Calculated properties

clean Si(100)-p(2×2) buckled-dimer surface after addition of 0.8 HF per nm², recoil ejection of F from the surface, PKA: outermost F with 1 F–Si bond to the surface, direction: outward normal, cell: 1.18 nm², temperature: 0 K | PBEsol on r²SCAN geometries (remark: the same calculation in r2SCAN missed its lab check on differences between elements' cohesive energies) | unrelaxed removal energy of neutral F (all atoms fixed) 6.15 eV